Task: estimate the r2SCAN meta-GGA result for the (110) surface plane of Heusler SnMnPd2.
Answer: E_vac − EF 4.5 eV